compound  symmetry  functional  transverse speed of sound in a polycrystal [km/s]  elastic Debye temperature [K]
YLu3Si4  Cm  PET-MAD-S 1.6 (machine-learned potential)  2.924  353.1